Calculations on germanium-site carbon (C_Ge) in cristobalite-like germanium(IV) selenide (space group I-42d, no. 122) (chemical potentials referenced to the elemental phases) with hybrid DFT (HSE06) (remark: not checked against measurements) yield a formation energy with the Fermi level at midgap of 3.31 eV, an equilibrium charge state for a mid-gap Fermi level of 0.00 e, an energy of formation for net charge 0 with the electron chemical potential at the VBM of 3.31 eV and an energy of formation for net charge -2 with the electron chemical potential at the VBM of 7.63 eV.

With harmonic transition-state theory on RPBE//rev-vdW-DF2, we obtain for the transfer of one hydrogen atom from adsorbed Mo(NH2)F to the Mo/N-terminated β-Mo2N(001) surface to leave adsorbed Mo(NH)F (remark: the program warned about an electronic state) a base-10 logarithm of the forward reaction rate constant in s⁻¹ at 200 °C of 2.6, a base-10 logarithm of the forward reaction rate constant in s⁻¹ at 300 °C of 4.5, a base-10 logarithm of the forward reaction rate constant in s⁻¹ at 400 °C of 5.8 and a log10(k_rev/s⁻¹) at 300 °C, per site at unit coverages of 1.4.

With harmonic transition-state theory on r2SCAN+rVV10//rev-vdW-DF2, we obtain for the reaction Al(acac)(CH3)* → Al(acac)* + CH3* on Cu(111) (acac: acetylacetonate) (remark: the same calculation in rev-vdW-DF2 missed its lab check on barriers) a base-10 logarithm of the forward reaction rate constant in s⁻¹ at 200 °C of 0.5, a base-10 logarithm of the forward reaction rate constant in s⁻¹ at 300 °C of 2.5, a base-10 logarithm of the forward reaction rate constant in s⁻¹ at 400 °C of 3.9 and a log10(k_rev/s⁻¹) at 300 °C, per site at unit coverages of 8.9.

Calculations on the antimony–iridium neutral-atom pair in isolation (screened-to-unscreened ratio of the internuclear potential, for the lowest state found) with scalar-relativistic r2SCAN (remark: not checked against measurements) yield a screening function Φ(R = 0.9 Å) of 0.00782 and a screening function Φ(R = 1 Å) of 0.00551.

With PBEsol + Boltzmann transport with a constant relaxation time, we obtain for ScRhSi2 (space group Pnma, no. 62) (r2SCAN-optimized geometry with lattice parameters b < a < c) (remark: the same calculation in r2SCAN missed its lab check on Hall coefficients for a constant mean free path; may not be converged; so anisotropic that a polycrystal's value can lie far from the mean) a low-field Hall coefficient R_0 for H ∥ a at T = 295 K of -1.22 ×10⁻¹⁰ m³/C, an ordinary low-field Hall coefficient R_H for B ∥ b at 295 K (negative for electrons) of -1.55 ×10⁻¹⁰ m³/C, an ordinary weak-field Hall coefficient at 295 K with the field along the c axis (negative for electron-like carriers) of 13.6 ×10⁻¹⁰ m³/C and a direction-averaged initial slope dρ_H/dB of the ordinary Hall resistivity at 295 K (negative if electron-like) of 3.59 ×10⁻¹⁰ m³/C.

Calculations on MoO2Cl2 adsorbed on a full inhibitor layer of hexafluoroacetylacetone (enol) (bound by Hhfac + NH2* → C5HO2F6* + NH3; 1.7 per nm²) on NH2/NH-terminated amorphous Si3N4 (4.3 NH2/nm², 4.3 NH/nm²) (surface cell area 1.16 nm², p = 10 Pa) with transition-state theory on optB88-vdW//r2SCAN+rVV10 (remark: not checked against measurements; one patch of a glass that a learned potential made; the slab has a lower form; with estimated vibrations) yield a log10 θ_mol,eq (fractional, non-reactive) at 400 °C of -9.4.

Calculations on the gas-phase ion-pair formation e⁻ + GaF(OH)2 → GaF(OH)⁺ + OH⁻ + e⁻ with r2SCAN-D4//ωB97X-D3(BJ) (remark: not checked against measurements) yield an E_th (thermochemical, 0 K) of 11.11 eV.

With PBEsol + Boltzmann transport with a constant mean free path, we obtain for Ba7Al13 (space group P-3m1) (r2SCAN structure) (remark: not checked against measurements) a relative resistivity change in a transverse magnetic field (orbital effect, averaged over three axes, B times mean free path of 100 T nm) of 2.9 %, a relative resistivity change in a transverse magnetic field (orbital effect, averaged over three axes, B times mean free path of 1000 T nm) of 88 %, a relative resistivity change from orbital motion in a longitudinal magnetic field, averaged over three axes at Bℓ = 100 T nm of 0.94 % and a relative resistivity change from orbital motion in a longitudinal magnetic field, averaged over three axes at Bℓ = 1000 T nm of 11 %.

With a mean-field microkinetic model on RPBE//rev-vdW-DF2 (worse than guessing on published processes), we obtain for thermal ALD of NiAl on Al/Ni-terminated NiAl(110) from Ni(tmeda)Cl2, then Al(CH3)3, then H2 (doses: 10 Pa for 2 s then 100 Pa for 10 s then 100 Pa for 10 s, with 5 s purges, tmeda: tetramethylethylenediamine) (remark: this model missed its lab check; the model has no sink for the precursor's carbon, so any that stays limits growth; the precursor may be bound too weakly, as this method favours another spin; no growth of NiAl, with solid C favoured; that may be false, as this functional puts deposition too far uphill) a net number of Al atoms deposited per unit area per cycle at 200 °C of 0.00 atoms/nm², a net number of Ni atoms deposited per unit area per cycle at 200 °C of 0.00 atoms/nm², a net number of Al atoms deposited per unit area per cycle at 400 °C of 0.94 atoms/nm² and a net number of Ni atoms deposited per unit area per cycle at 400 °C of 0.070 atoms/nm².

Calculations on the reaction CH3F* → CH3* + F* on Al/Ir-terminated IrAl(110) with r2SCAN+rVV10//rev-vdW-DF2 (remark: not checked against measurements) yield a reaction energy with each species adsorbed separately of -1.02 eV.

Calculations on gaseous MoCl4⁻ (quartet, anion of: molybdenum tetrachloride) with ωB97M-V//ωB97X-D3(BJ) (remark: the doublet is spin-contaminated, so the true gap may differ much) yield a ΔE_el(quartet → doublet) of 0.43 eV.

With hybrid DFT (HSE06), we obtain for a vacancy of Hf in HfSiO4 (space group I41/amd) (charge +1, spin 1/2, about C1 symmetry, nucleus: Hf with 8 O at 2.05 to 2.38 Å, 2.34 Å from the atom with the most spin) (remark: the state is in doubt; the isotropic part lacks core polarization) a ¹⁷⁷Hf isotropic hyperfine parameter a_iso of -12.4 MHz and a dipolar ¹⁷⁷Hf hyperfine coupling constant T (A∥ = a_iso + 2T) of -0.57 MHz.

Calculations on F_O in amorphous In-Ga-Zn-O (In:Ga:Zn = 5:1:6) (site average, E_F at the conduction-band edge, referenced to ½F2 and ½O2) with HISS (remark: a learned potential made the glass; not checked against measurements; some sites trap no further electrons) yield a formation energy in charge state +1 of -0.96 eV.

Calculations on low-density amorphous InGaZnO4 (5.53 g/cm³) with one O atom replaced by N (at an O site originally bonded to Ga at 1.88 Å, Zn at 1.99 Å, Ga at 2.02 Å, In at 2.31 Å) with HSE06 (relaxed in HSE06) (remark: a learned potential made the glass; not checked against measurements, and a related check on crystals missed; the RPA puts such levels lower in energy; one site in one model) yield a transition level ε(+1/-1) measured down from the CBM of 0.82 eV.

Calculations on an ordered monolayer of the thiol C6H6S (R-SH → RS* + ½ H2, R = phenyl) on bare Ta(110) surface (areal density 3.72 nm⁻², 2-molecule supercell) with optB88-vdW on rev-vdW-DF2 geometries (remark: not checked against measurements; a packing with broken molecules is lower, so the layer may not last) yield an energy change per molecule on reaction of the gas with the uncoated surface (negative if energy is released) of -3.13 eV.

With LAK + Landauer transport, we obtain for the fcc Ir(111) / CsCl-type IrAl(110) junction (listed from the bottom up, matched at 15:8 surface cells, strained by up to 1.9%, close-packed rows parallel) (remark: the same calculation in r2SCAN missed its lab check on sharp joins of pure metals; an idealized interface) a specific resistance (resistance × area) of 5.55 fΩ m², an average reflection probability R for electrons incident from the lower Ir side of 92.7 %, a ⟨R⟩ from the top IrAl side of 54.3 % and a Landauer conductance divided by cross-sectional area of 0.1326 ×10¹⁵ S/m².

With ωB97M-V/C-PCM//B3LYP-D4, we obtain for the aqueous cleavage of the Si-N bond of SiF-NH at a corner of the cage Si4(NH)6, whose other corners bear H (a cluster model of silicon nitride) by water (neat H₂O, associative path, 3 added explicit H₂O) (remark: this method missed its lab check; the change with temperature is unreliable; ωB97M-V's Si-N barriers are far below those from measured etch rates) a decadic logarithm of the Eyring–Polanyi rate per bond in s⁻¹ at 80 °C in neat water of -1.8 and a decadic logarithm of the Eyring–Polanyi rate per bond in s⁻¹ at 160 °C in neat water of -0.8.

Calculations on the reaction Hf(Cp)* → Hf* + (Cp)* on Hf/N-terminated HfN(100) with rev-vdW-DF2 (remark: the saddle has no imaginary mode on a rigid slab; close to its periodic image, so may depend on the cell's size; a much lower path may exist) yield a breaking Hf-C bond distance at the TS of 3.90 Å, a net QTAIM charge on the adsorbate in the transition state of -0.48 e and a ZPE correction to E_a,fwd of -0.06 eV.

With r2SCAN+rVV10, we obtain for Te-substituted Pca2₁ HfO2, 6.25% of cation sites (zero pressure, one Hf30Te2O64 SQS) a cell volume normalised by the number of cation sites of 33.45 Å3 and a d_polar, anion average, referenced to fluorite sites of 0.277 Å.

Calculations on the gas-phase dissociation ReO2(NMe2)⁺ → ReO(NMe2)⁺ + O with ωB97M-V//ωB97X-D3(BJ) (remark: not checked against measurements) yield an energy of dissociation at 0 K of 6.12 eV.

Calculations on oxygen-site fluorine (F_O) in wurtzite beryllia (space group P63mc, no. 186) with r2SCAN with HSE06 band edges (remark: the carriers may be the host's own; such peaks were too low in GaN; this method missed its lab check on levels) yield an E_em (radiative h⁺ capture, initial charge -1) of 5.03 eV.

With LAK, we obtain for BaPdAs (space group P-6m2, no. 187) (at the r2SCAN equilibrium geometry) (remark: without dispersion, so weakly bound layers or chains may lie too far apart) an areal ballistic conductance for transport normal to the (0001) plane of 0.0985 ×10¹⁵ S/m², an areal ballistic conductance for transport normal to the (10-10) plane of 0.481 ×10¹⁵ S/m², an areal ballistic conductance for transport normal to the (11-20) plane of 0.489 ×10¹⁵ S/m² and an areal ballistic conductance for transport normal to the (10-11) plane of 0.387 ×10¹⁵ S/m².

With DFT (r2SCAN), we obtain for one excess Sn atom in hydrogenated a-SiCN at 39 at.% H (lowest-energy site per supercell, averaged over supercells) (remark: not checked against measurements; the glass is a bond-switching model) a transition level ε(+2/0) measured from the VBM of 0.89 eV.

Calculations on polar orthorhombic (Pca21) HfO2 with La on 6.25% of the cation sites and compensating vacancies on 1.56% of the O sites (zero pressure, single Hf30La2O63 SQS realization, uniform (no nucleation or domain walls) switching through the tetragonal phase) with r2SCAN+rVV10 (remark: the tetragonal structure is distorted) yield a V_TS per cation of 33.94 Å3 and a calculated VBM–CBM gap (at the transition state) of 4.66 eV.